We ran r²SCAN on ScZrRu2 (Fm-3m) and found that its average interband ε2 from 800 to 2500 nm is 18.0, its ⟨σ_abs⟩/V over the 700–1350 nm band for a small sphere in H₂O is 6.6 μm² per μm³ and its ⟨σ_abs⟩/V over the 400–700 nm band for a small sphere in H₂O is 11.7 μm² per μm³.
When Cu2InAlS4 (I-4) is calculated with Boltzmann equation in r2SCAN, the coherence fraction κC/(κP + κC) at 300 K from r2SCAN BTE calculations is 2.05 %, the κph anisotropy ratio (max/min, 300 K, r2SCAN-BTE) is 1.09, the minimum principal component of κph(300 K) from the BTE at the r²SCAN level is 5.92 W/m-K, the mean relative phonon linewidth at 300 K (r2SCAN) is 3.6 % and the avg. lattice thermal conductivity (LTC) at 300 K with the r2SCAN meta-GGA is 6.29 W/m-K.
When C15 SrPd2 is calculated with r²SCAN, the percentage of the positive CTE contribution offset by negative-Grüneisen modes at 300 K (r2SCAN) is 0.00 % and the orientationally averaged coefficient of linear thermal expansion αL at 300 K from fully quasiharmonic r²SCAN calculations is 15.4 10⁻⁶/K.
When Fe5GaAl2 (P4/mmm) is calculated with r²SCAN, the average volume per atom is 12.6 Å3/atom.
We ran Boltzmann equation in the hybrid HSE06 on Hf2GaN (P63/mmc) (remark: without scattering by electrons; metallic, and in good metals electrons carry most of the heat; the lattice part leaves out scattering by electrons, so may be too high) and found that its electronic part of the thermal conductivity (WF law, r2SCAN, 300 K) is 33.00 W/m-K, its max-to-min anisotropy ratio of the phonon thermal conductivity at 300 K from HSE06 BTE calculations is 1.57, its HSE06 Boltzmann-transport lattice thermal conductivity κl along the poorest-conducting direction at 300 K is 10.44 W/m-K and its HSE06 lattice thermal conductivity κ_lat at 300 K, averaged over x, y and z is 14.4 W/m-K.
We ran r2SCAN+rVV10 on Cu6Zn3As4S12 (P1) and found that its bulk modulus B is 72 GPa.
We ran r2SCAN+rVV10 on the (210) surface of SrPtIn (Pnma) and found that its surface energy is 0.92 J/m2.
When HfZrN2(10-14) surface (R-3m) is calculated with r²SCAN, the E_vac − EF is 2.10 eV.
When AgGaSeS (Cc) is calculated with AMSET without the carriers' screening of phonons (r2SCAN's bands fitted to HSE06's, with spin-orbit coupling), the μh (AMSET, 600 K) is 11 cm²/(V s), the AMSET-calculated p-type power factor maximized over carrier concentration at 600 K is 6.9 μW/(cm K²), the Seebeck coefficient calculated with AMSET at 600 K and a hole concentration of 10¹⁹ cm⁻³ is 399 μV K⁻¹, the dimensionless figure of merit at 600 K, optimized over hole concentration, for an assumed phonon thermal conductivity is 0.30, the hole mobility μh at 600 K along the second-highest-mobility axis (AMSET) is 8 cm²/(V s) and the polar optical phonon scattering rate of holes in the pure crystal at 600 K is 168.6 per ps.
When Sc3SnN (Pm-3m) is calculated with G0W0@r2SCAN, the τe at 2 eV (G₀W₀) is 2.56 fs, the inelastic mean free path of electrons at 2 eV from one-shot GW is 0.6 nm, the inelastic mean free path of electrons at 5 eV from one-shot GW is 0.3 nm, the G0W0 hole lifetime at 2 eV is 7.3 fs and the hot-hole inelastic mean free path λh at 2 eV from one-shot GW is 2.7 nm.
When CoSb(PO4)2 (P-1) is calculated with r2SCAN+rVV10, the ¹²¹Sb quadrupole coupling constant is 13.29 mm/s.
We ran r2SCAN, harmonic on Ba3In2O6 (I4/mmm) (element: O) and found that its single-axis r.m.s. atomic displacement √⟨u²⟩ of O at T = 298 K (r2SCAN meta-GGA) is 0.117 Å.
We ran r2SCAN+rVV10 on the (021) surface of TaNbB (Cmcm) and found that its E_vac − EF is 4.30 eV.
We ran r²SCAN on Cu2MgGeSe4 (I-42m) and found that its high-frequency dielectric constant is 9.51, its lowest optic-mode frequency ω_opt,min is 60 cm⁻¹, its frequency of the highest optical mode at the Γ point (LO–TO splitting included) is 303 cm⁻¹, its largest principal refractive index is 3.24 and its mean Born dynamical charge on Ge is 2.61 e.
When SnO2 (I-42d) is calculated with HSE06 with spin-orbit coupling, the electron density-of-states effective mass on the n side is 0.50 m_0 and the calculated Eg^dir − Eg is 0.00 eV.
When AgCd2AlS4 (I-42m) is calculated with HSE, the BTE-calculated a-axis lattice thermal conductivity κL at T = 300 K at the HSE06 level is 2.87 W/m-K, the b-axis lattice thermal conductivity at 300 K (HSE06, phonon BTE) is 2.87 W/m-K, the lattice part of the thermal conductivity parallel to c at 300 K (Boltzmann transport theory, HSE06 hybrid DFT) is 2.73 W/m-K, the κ-weighted median phonon MFP (HSE06, BTE, 300 K) is 111.5 nm, the isotropic average of κl at 300 K in the absence of isotopic disorder (HSE06 Boltzmann transport calculation) is 2.84 W/m-K and the relative weight of the four-phonon channel in the scattering of phonons that carry heat, from HSE06-based Boltzmann transport at 300 K is 26.4 %.